Simulation summary

transition-state theory on r2SCAN+rVV10 (no better than guessing on published processes) predicts that the initial uptake of bis(ethylcyclopentadienyl)ruthenium after the inhibitor butanal (100 Pa; a layer with a one-molecule gap in each cell wherever it stays) on bare Ru(0001) compared with β-Si$_{3}$N$_{4}$(0001) terminated by 6.0 OH and 6.0 NH groups per nm² (precursor at 10 Pa) (remark: this method missed its lab check on sticking probabilities; first steps on ideal surfaces, not a film's selectivity; the slab has a lower form; this approach missed its lab check on selectivity; uptake on Ru(0001) may be too high) has a log10 of the uptake rate on Ru(0001) over that on hydroxylated Si3N4 (150 °C) of 23.1, a log10 of the uptake rate on Ru(0001) over that on hydroxylated Si3N4 (250 °C) of 18.5 and a log10 of the uptake rate on Ru(0001) over that on hydroxylated Si3N4 (350 °C) of 15.3. r2SCAN+rVV10 predicts that the band of the bend of NH bonded to two Si (mixed with the antisymmetric Si-N stretch of NH bonded to two Si; the higher in wavenumber of 2 such; 9 modes per cell) on β-phase Si$_{3}$N$_{4}$ (0001) surface with areal densities of 6.0 NH$_{2}$/nm² and 6.0 NH/nm² (1.5 nm² cell) (remark: not checked against measurements) has an infrared intensity (per cell, field normal to the surface) of 130 km/mol. ωB97X-D3(BJ) gives the abstraction reaction WCl$_{5}$ + H → WCl$_{4}$ + HCl in the gas phase a reaction entropy at 298 K and 1 bar of 45.8 J/(mol K) and a zero-point contribution to the reaction enthalpy of 13.1 kJ/mol. RPBE//rev-vdW-DF2 gives the reaction Co(tmeda)Cl2(g) + 3 Si2Cl6(g) → CoSi(s) + tmeda(g) + 5 SiCl4(g) (tmeda: tetramethylethylenediamine) (remark: this method missed its lab check, putting depositions too far uphill) an electronic reaction energy of -2.33 eV, a reaction free energy with each gas at 1 bar (200 °C) of -3.48 eV, a reaction free energy with each gas at 1 bar (300 °C) of -3.68 eV and a reaction free energy with each gas at 1 bar (400 °C) of -3.87 eV. r2SCAN+rVV10 predicts that HBr on Ge(100)-(2×1) where every dimer carries one OH on one atom and one H on the other, the OH always on the same side of the row (coverage 0.78 per nm², intact) (remark: not checked against measurements; at best metastable, as a reacted form is lower in r2SCAN+rVV10) has an adsorption energy (negative if bound) of -0.32 eV. PBEsol at r2SCAN's lattice predicts that the C$_\text{O}$–La$_\text{Al}$ complex in alpha-aluminium oxide (space group #167) (charge 0, C1 symmetry, local vibrational mode: the highest of 2) (remark: its lab check passed, but had no case like this) has a harmonic wavenumber of 979 cm-1. GGA-PBEsol predicts that Al-doped rutile TiO$_{2}$ with 2 Al replacing Ti and 1 O vacancy per 8 formula units (lowest arrangement found, (110) film at 0% biaxial strain, space group Cm) (remark: not checked against measurements) has a lowest zone-center optical phonon (23-atom cell, no LO-TO splitting) of 93 cm-1 and a highest zone-center optical phonon (23-atom cell, no LO-TO splitting) of 851 cm-1. HSE06+rVV10 on r2SCAN+rVV10 geometries gives Cs adatom on a free-standing 1H-MoS$_{2}$ monolayer with a V_S2 column vacancy (top and bottom S of the same column missing) (remark: not checked against measurements; assumes that the spin changes freely) a barrier to pass through the sheet from where it lands of 7.57 eV. rev-vdW-DF2 gives the reaction Ru(tmm)(CO)3(g) + SiH4(g) → RuSi(s) + 2 C2H4(g) + 3 CO(g) + H2(g) (tmm: trimethylenemethane) (remark: this method missed its lab check, putting depositions too far uphill) an electronic reaction energy of 1.30 eV, a reaction free energy with each gas at 1 bar (200 °C) of -1.60 eV, a reaction free energy with each gas at 1 bar (300 °C) of -2.18 eV and a reaction free energy with each gas at 1 bar (400 °C) of -2.74 eV. PBE0-D3(BJ)//ωB97X-D3(BJ) predicts that the gas-phase dissociative ionization e⁻ + Mo(MeCp)(CO)(NO) → Mo(CO)(NO) + MeCp⁺ + 2 e⁻ (remark: not checked against measurements; the double hybrid and the other functionals disagree; a ground state's spin is unsure) has a thermochemical threshold energy at 0 K of 12.29 eV. r2SCAN+rVV10 predicts that the reaction Si-O + HCl → Si-Cl + H-O of one molecule with one Si-O bond in amorphous phosphosilicate with a 1:8 phosphorus-to-silicon atom ratio (represented by Si$_{32}$P$_{4}$O$_{74}$) (at one 1.62 Å bond picked as typical, with the attacked Si bonded to 4 O, and the leaving O to 2 Si at an angle of 141° to the bond) (remark: the glass is a bond-switching model; other bonds change too; the highest of 2 saddles; rough, as the saddle's unstable mode wasn't resolved) has a zero-point correction to the transition-state energy (relative to the free gas and the empty glass) of 0.07 eV. RPBE gives Ni_Al at the 35.4° Σ27 (1 $\bar{4}$ 1)/($\bar{1}$1 $\bar{4}$ 5) asymmetric GB in NiAl (CsCl structure) (lowest arrangement found, 3.83 antisite atoms per nm²) (remark: not checked against measurements) a segregation energy from a substitutional site in bulk NiAl (negative if bound) (mean per antisite atom) of -0.55 eV. PW6B95-D3(BJ)//ωB97X-D3(BJ) gives the bimolecular gas-phase exchange CrO$_{2}$Cl$_{2}$ + Si$_{2}$H$_{6}$ → CrH(O)$_{2}$Cl + SiH$_{3}$SiH$_{2}$Cl (remark: not checked against measurements) an activation enthalpy at 298 K (from separated reactants, singlet path) of 93.8 kJ/mol. r2SCAN+rVV10 predicts that N2O adsorbed on hydroxylated hexagonal La2O3(0001), with 10.0 OH per nm² (coverage 0.83 per nm², intact) (remark: one of several forms of this termination; the surface is metastable, as it has a lower form) has a deformation energy of the surface of 0.03 eV, a deformation energy of the adsorbate of 0.00 eV, an interaction energy of the deformed adsorbate and surface of -0.37 eV, a nonlocal dispersion term of the adsorption energy of -0.18 eV, a zero-point energy change on adsorption of 0.02 eV and a highest harmonic wavenumber of the adsorbate of 2349 cm-1. ωB97M(2) with measured sublimation enthalpies and rev-vdW-DF2's formation energy of the solid predicts that the reaction 2 IrCp(CO)2(g) + 11 AlH3(N(CH3)3)(g) → Ir2Al9(s) + 2 AlCp(g) + 11 N(CH3)3(g) + 4 CO(g) + 33/2 H2(g) (remark: the same calculation in ωB97M-V missed its lab check) has a reaction enthalpy at 298 K of 0.48 eV. transition-state theory on optB88-vdW//r2SCAN+rVV10 predicts that the reaction O-H* + MoO2Cl2 → O-MoO2Cl* + HCl at a full inhibitor layer of ethanol (bound by EtOH + OH* → C2H5O* + H2O; 4.1 per nm²), less one molecule per cell, on amorphous TiO$_{2}$ with 4.1 OH per 100 Å² of surface (1.46 nm² cell, gas at 10 Pa) (remark: not checked against measurements; from a constrained structure, not a true saddle; one patch of a glass that a learned potential made; the products lie above the transition state; with estimated vibrations) has a log10 of the net rate per site in s⁻¹, ignoring competing reactions (250 °C) of 0.1, a log10 of the net rate per site in s⁻¹, ignoring competing reactions (400 °C) of 0.6 and a log10 of the net rate per site in s⁻¹, ignoring competing reactions (550 °C) of 0.7. r²SCAN predicts that a Ga atom (bonded to 4 O; 3.78 Å from the defect) at an O vacancy (charge 0; the missing O was bonded to 1 In, 1 Ga and 2 Zn; nearest metals Ga at 1.5 Å, In at 1.9 Å, Zn at 2.2 Å, Zn at 2.5 Å and In at 3.5 Å) in a-InGaZnO$_{4}$ obtained at a quenching rate of 270 K ps⁻¹ (remark: not checked against measurements; a learned potential made the glass; with the core hole its sign may differ) has an initial-state Ga 1s binding-energy shift (relative to its element's mean in the defect-free film) of 0.04 eV and an initial-state Ga 1s binding-energy shift (relative to the same atom without the defect) of 0.01 eV. PBE0-D3(BJ)//ωB97X-D3(BJ) gives the gas-phase ion-pair formation e⁻ + GeMe3(CH2Ph) → GeMe3⁺ + CH2Ph⁻ + e⁻ (remark: not checked against measurements) a thermochemical threshold energy at 0 K of 8.32 eV. LAK on r2SCAN geometries gives a Zn atom (bonded to 4 O; 2.38 Å from the defect) at interstitial H (charge +1; as a hydroxyl; nearest metals Zn at 2.4 Å, Zn at 2.5 Å, In at 2.8 Å, Ga at 3.0 Å and In at 3.1 Å) in non-crystalline In–Ga–Zn oxide with [In]:[Ga]:[Zn] = 2:1:2 (remark: such values missed their lab check; a learned potential made the glass) a quadrupole coupling C_Q of ⁶⁷Zn of -20.1 MHz. r2SCAN+rVV10 predicts that a freestanding ZrO$_{2}$ membrane with (110) faces and 6 cation layers, derived from the tetragonal P42/nmc polymorph (indexed on a 3.6 × 3.6 × 5.2 Å cell, at +3% biaxial strain, bare, held to its symmetry) (remark: not checked against measurements; keeps its phase only while its symmetry is held) has a mean bond length in cation layer 1 (counted from the surface, mean of both faces) of 2.114 Å, a mean bond length in cation layer 2 (counted from the surface, mean of both faces) of 2.166 Å and a mean bond length in cation layer 3 (counted from the surface, mean of both faces) of 2.148 Å. PBEsol ΔSCF on r2SCAN+rVV10 geometries predicts that a C atom (bonded to 2 O and C) of intact adsorbed acetic acid on clean Ir(111) surface (coverage 0.98 per nm²) has a core-level C 1s binding energy (from the Fermi level, calibrated to one measured line) of 287.61 eV. rev-vdW-DF2 gives SiH$_{3}$ on the Si-terminated C49-TiSi$_{2}$(021) surface (a < c < b) a shortest bond from adsorbate Si to surface Si of 2.31 Å, a shortest bond from adsorbate Si to surface Ti of 2.89 Å, a shortest bond from adsorbate H to surface Ti of 1.98 Å and a longest Si-H bond length within the adsorbate of 1.56 Å. rev-vdW-DF2 gives the reaction Rh(cod)(Cp)* → Rh(cyclo[CH2CH2CHCHCH2CHCHCH])(Cp)* + H* on Rh(111) precovered with 5.1 O per nm² (1.57 nm² cell, cod: 1,5-cyclooctadiene) (remark: this method missed its lab check on clean surfaces' barriers) an activation barrier from the adsorbed reactant of 0.68 eV and an energy of the transition state less that on the clean surface, both relative to the gas of -0.07 eV. ωB97M-V//ωB97X-D3(BJ) predicts that the Zr(SH)⁺ + SH dissociation channel of isolated Zr(SH)$_{2}$⁺ (remark: not checked against measurements) has a dissociation energy at 0 K of 3.62 eV. HSE predicts that lanthanum and fluorine co-doped monoclinic Hf$_{0.5}$Zr$_{0.5}$O$_{2}$ (P21/c) with cation-site and anion-site dopant fractions of 3.12% and 1.56% respectively (stress-free, one quasi-random Zr16Hf15LaO63F cell) (remark: not checked against measurements) has a mean optical permittivity of 4.36. r2SCAN+rVV10 gives the noncentrosymmetric orthorhombic Pca2₁ polymorph of HfO$_{2}$ ((011) film at -2% biaxial strain, uniform polarization reversal with oxygen crossing the cation planes, through Pbcm) a mean travel of the anions relative to the cations of 0.664 Å and an effective charge of an anion over its travel of -2.02 e. HSE06+rVV10 on r2SCAN+rVV10 geometries predicts that one W atom on free-standing graphene with a four-atom vacancy (one C plus its three nearest neighbours removed) whose 6 rim atoms each carry one H (remark: the same calculation in r2SCAN+rVV10 missed its lab check) has an energy relative to the free atom (at the transition state for passing through) of -1.75 eV and an energy relative to an adatom on the pristine sheet (at the transition state for passing through) of -1.20 eV. r2SCAN-D4/SMD//B3LYP-D4 with no outer waters predicts that the aqueous conversion of [Ru(C3H3O4)(H2O)4]²⁺ (octahedral, doublet, ligand bound by 2 carboxyl O, protonated at carboxyl O) to [Ru(C3H3O4)(H2O)5]²⁺ (octahedral, doublet, ligand bound by 1 carboxyl O, protonated at carboxyl O) (balanced by liquid water; ligand, in any protonation state: malonate) (remark: not checked against measurements) has a standard Gibbs energy change at 25 °C of 3.1 kJ/mol. PBE0-D3(BJ)/SMD//B3LYP-D4 gives the H$_{2}$O + GeH(GeH$_{3}$)$_{2}$(SiH$_{3}$) reaction yielding GeH(OH)(GeH$_{3}$)$_{2}$ + SiH$_{4}$ in water (undissociated molecules at 1 mol/L in pure water, no explicit solvent) (remark: checked against only a few measurements) a Gibbs energy of reaction at 25 °C of 16.1 kJ/mol. rev-vdW-DF2 predicts that the reaction Ru(C2H5)Cp(CO)2* + O* → Ru(C2H4)Cp(CO)2* + OH* on Ru(0001) precovered with 7.5 O per nm² (1.59 nm² cell) (remark: this method missed its lab check on clean surfaces' barriers; an adsorbed state may be short-lived) has an activation barrier from the separately adsorbed reactants of 1.61 eV. r2SCAN on HSE06 geometries gives the Se$_\text{Si}$–V$_\text{Si}$ complex in elemental silicon (charge -1, spin 1/2, about Cs symmetry, nucleus: Si with 4 Si at 2.37 to 2.43 Å, 2.43 Å from the atom with the most spin, mean of 2 alike) (remark: sensitive to the k-mesh) a net spin on the atom (in its Voronoi cell) of 0.062 electrons. PW6B95-D3(BJ)//ωB97X-D3(BJ) predicts that the gas-phase insertion MoH2Cp2 + SiCl2 → MoH(SiHCl2)Cp2 (remark: the same calculation in ωB97M-V missed its lab check on activation energies; part of the path wasn't followed, so the barrier may be higher) has a transition-state enthalpy at 298 K (relative to the separated reactants, singlet path) of 5.2 kJ/mol.